DFT results

With PET-OMat-S+D3(BJ) (machine-learned potential), we obtain for Hf2SSe3 [P3m1, No. 156] ([11-20] axis strained uniaxially by +2.4%) a volume of 23.9 Å³/atom.